Computed values

r²SCAN predicts that Ag2F8Mg (P21/c) has a formation enthalpy of -1.9 eV atom⁻¹.
r²SCAN gives Mn10Si2Zr (P21) a formation enthalpy of -0.2 eV atom⁻¹.
r²SCAN gives HfTaCr (Imma) a formation enthalpy of 0.1 eV atom⁻¹.
r²SCAN predicts that La2(HPO3)3·2H2O (P-1) has a formation enthalpy of -2.1 eV atom⁻¹.